Calculations on CaIrSn (P-62m) with PBEsol yield a bulk modulus B of 103 GPa. Calculations on Zr2Ni2P3 (P-1) with HSE12s yield a D(E) averaged from about 0.4 eV below to about 0.4 eV above EF of 0.293 states/eV per atom.